Simulation summary

According to LDA, Sn3Bi12S19Cl2 (Cm) (middle pair) (remark: doubtful: it includes the strain energy of another functional's geometry) has an energy of the pair relative to the two isolated defects of 0.643 eV.

According to PBEsol+DMFT, a substitutional bromine impurity at the sulfur site (Br_{S}) (site 3 of 8) in NbSn3S8 (niobium tin sulfide) (P3m1, #156) (sublattice concentration 1/24) has a largest instantaneous d-electron local moment of 1.686 Bohr magnetons.

According to PBEsol, a neutral vacant gallium site (Va_{Ga}) (11-fold site) in Sc-Ir-Ga compound ScIr2Ga4 (R-3m, #166) (49 atoms per supercell) has an electronic DOS in a window of about ±0.4 eV centered on the Fermi energy of 0.449 states/eV per atom.

According to HSE06+D3, Cl substituting for I in PtBr2I2 (Cmmm) (1 in 10) has a calculated width of the largest electronic gap close to E_F of 1.173 eV and a calculated energy of the lowest unoccupied state relative to the highest occupied state of 1.173 eV.

At the r2SCAN level, the (11-20) surface of MnPdS2 (manganese palladium sulfide) (R-3m, #166) (6.2 Å thin film) shows a work function φ of 5.03 eV.

According to r2SCAN, a (010) thin film of Au-Cu-Ga compound Au4CuGa (~11 Å thick ({001} of the parent tetragonal lattice), outermost Au replaced by Ag) has a work function φ of 4.21 eV.

At the PBEsol level, a substitutional calcium impurity at the neptunium site (Ca_{Np}) in NpSi2 (neptunium silicide) (C2/c, #15) (sublattice concentration 1/8) shows an electronic DOS in a window of about ±0.4 eV centered on the Fermi energy of 1.693 states/eV per atom, a spin polarization ratio near the Fermi energy of 9.01 %, a total magnetization of the cell of 3.884 Bohr magnetons and a maximum local spin moment of 3.367 Bohr magnetons.

At the PBEsol level, Cs2K2ZnBiSb (R3m, #160) shows a conduction-band effective mass of 0.22 m0.

At the HSE06 level, the (001) surface of Sc-Zr-Ru compound Sc5ZrRu6 (Immm, #71) (20.2 Å thin film) shows a calculated energy band gap of 0.00 eV.

At the LDA level, the (100) surface of Ca-Ir-In compound Ca2Ir2In (P4/mbm, #127) (6.9 Å thin film) shows a work function φ of 2.49 eV.

At the HSE06 level, the Ru-Ni-Al compound Ru4NiAl5 (C2/m, #12) shows a mean atomic volume of 12.9 A^3/atom.

At the HSE06 level, the (100) surface of TaNb2Mo5 (I4/mmm) (6.7 Å film) shows a calculated energy band gap of 0.00 eV.

According to r2SCAN+rVV10, the (110) surface of Fe5O8 (C2/m) (4.8 Å film) has an EA of 5.67 eV.

At the PBEsol level, a neutral vacant niobium site (Va_{Nb}) in Nb-Ni-Sn compound NbNi2Sn (Fm-3m, #225) (relative to the pure elements, supercell of 32 atoms) shows a formation enthalpy of 0.40 eV.

According to PBEsol, the Fe-Pt-Ni compound Fe5Pt4Ni (Pmmm, #47) has a polycrystalline P-wave velocity of 5.062 km s⁻¹, a polycrystalline transverse sound velocity of 2.700 km s⁻¹ and a Debye temperature Θ_D from the average sound velocity of 382.5 K.

At the r2SCAN level, a substitutional lutetium impurity at the lanthanum site (Lu_{La}) in La-Pt-Au-Al compound LaPtAuAl5 (Imm2, #44) (sublattice concentration 1/4) shows a substitution energy of 0.98 eV.

At the HSE06 level, the (110) surface of Pd-Ag-Ga compound Pd8AgGa2 (C2/m, #12) (11.4 Å thin film) shows an electronic DOS in a window of about ±0.2 eV centered on the Fermi energy of 0.265 states/eV per atom.

At the PBEsol level, the (10-10) surface of Mn-Ni compound Mn5Ni (P-62m, #189) (7.4 Å thin film) (remark: doubtful) shows an average nearest-neighbour interatomic distance of 2.378 Å, a film thickness t from the outermost nuclear positions of 6.436 Å and a minimum interatomic distance of 2.374 Å.

According to LDA, Ru7Rh2Pt (P-6m2) (remark: doubtful: it includes the strain energy of another functional's geometry) has an E_f of 0.02 eV/atom.

At the PBEsol level, the Mg-Rh-Pd compound Mg5Rh4Pd (P4/mmm, #123) shows a stiffness matrix element C33 of 179.0 GPa, a stiffness matrix element C44 of 78.05 GPa, a Hill-averaged Poisson ratio of 0.289, a polycrystalline P-wave velocity of 5.354 km s⁻¹, a polycrystalline transverse sound velocity of 2.916 km s⁻¹ and a Debye temperature Θ_D from the average sound velocity of 394.3 K.

According to MS0, neutral copper on the aluminum site (Cu_{Al}) in CuAlGe (copper aluminum germanide) (F-43m, #216) (relative to the pure elements, supercell of 24 atoms) (remark: doubtful: it includes the strain energy of another functional's geometry) has a formation enthalpy of 0.55 eV.

At the HSE06 level, the (110) surface of ScPt2Zn (P4/mmm) (9.3 Å film) (remark: doubtful: it includes the strain energy of another functional's geometry) shows an E_surf of 1.22 J m-2.

At the r2SCAN+SOC level, the (100) surface of Y-Ir-Zn compound YIrZn (Cmcm, #63) (4.1 Å thin film) (remark: doubtful: it includes the strain energy of another functional's geometry) shows an E_surf of 1.45 J m-2.

According to PBEsol, a neutral gold self-interstitial (Au_{i}) in ordered Ba0.5Ca0.5Au5 (Pmmm, #47) (24 atoms per supercell) has an electronic DOS in a window of about ±0.4 eV centered on the Fermi energy of 0.346 states/eV per atom.